Calculated properties

compound; symmetry; system; method; remark; result
palladium silicide Pd₂Si; P4/nmm; (111) surface plane, terminated by Si over Pd; r2SCAN meta-GGA; -; E_surf 1.3 J/m2
wadeite-type Rb₂TiSi₃O₉; -; (10-12) surface plane, terminated by O (out of SiO) over O (out of RbO), O, Rb (out of RbO), O, Si, Si (out of SiO) and Rb, from the bulk band edges; r2SCAN meta-GGA; -; IP 6.3 eV
alpha-BiAsO₄; -; Pr_Bi defect, under the most favorable growth conditions for the defect; r2SCAN with HSE06 band edges; -; defect formation energy ΔH_D,q (q = 0, E_F = E_V) 0.02 eV
Ti₂AlC MAX phase; P6₃/mmc; antimony dissolved at low concentration; r2SCAN meta-GGA; "it replaces Al; with a chemical potential of -0.83 eV for the replaced atom"; heat of solution ΔH_sol from the pure element -1.61 eV
ordered Sc₀.₁₂₅Ga₀.₈₇₅N; Cm; -; r2SCAN meta-GGA; -; "distance between the nearest gallium and nitrogen atoms 1.93 Å; distance between the nearest scandium and nitrogen atoms 2.04 Å"
zinc-blende CdS; F-43m; Li on Cd's site; r2SCAN with HSE06 band edges; further charges may be stable; "(+/-) thermodynamic transition level above the valence band edge 0.31 eV; (+/-) thermodynamic transition level below the conduction band edge 1.80 eV"
Cu₂CdGeSe₂S₂; Fmm2; (010) surface plane, terminated by half a layer of Cu over Se; r2SCAN meta-GGA; -; E_surf 0.6 J/m2
calcium niobium fluoride CaNbF₇; P2₁/m; (010) surface plane, terminated by F over F and CaNbF₃, from the bulk band edges; r2SCAN meta-GGA; -; IP 10.1 eV
beta-Si3N4; P63/m; interstitial As; r2SCAN with HSE06 band edges; further charges may be stable; "no. of unpaired electrons for defect charge +3 0.00; no. of unpaired electrons for defect charge +2 1; no. of unpaired electrons for defect charge +1 0.00; no. of unpaired electrons for defect charge 0 1; no. of unpaired electrons for defect charge -1 0.00; no. of unpaired electrons for defect charge -3 0.00"
alpha-Al₂O₃; R-3c; Y_Al-Mg_Al; PBE0; -; "(2+/+) thermodynamic transition level above the valence band edge 0.48 eV; (+/0) thermodynamic transition level above the valence band edge 0.78 eV; acceptor ionization energy (0/-) 1.47 eV"
lutetium iron antimonide Lu₆FeSb₂; P-62m; (10-10) surface plane, terminated by Lu over Sb; r2SCAN meta-GGA; -; perpendicular relaxation of the outermost lutetium atoms away from the slab's central plane -0.20 Å
barium gallium nitride Ba₃Ga₂N₄; Pnna; (001) surface plane, terminated by 3 Ba over 2 N, from the bulk band edges; HSE06 hybrid DFT; -; electron affinity -0.2 eV